We ran vdW-DF-C09 on ScGaAlN3 in I4mm (-0.8% [001] uniaxial strain) and found that its V/N is 10 A^3/atom.